Computed values

Task: estimate the r2SCAN result for FePd₅Te (P4/mmm, #123).
Answer: electrons per atom (filled shells, Te 5p) 4.1 and band centre from the Fermi level (filled shells, Te 5p) -4.93 eV

Task: estimate the r2SCAN+rVV10 result for C₁₆H₁₂MnN₂O₄ (P-1, #2).
Answer: elastic constant (C11) 42.4 GPa, elastic constant (C12) 18.5 GPa, elastic constant (C13) 27.4 GPa, elastic constant (C22) 28.7 GPa, elastic constant (C23) 27.0 GPa and elastic constant (C33) 115 GPa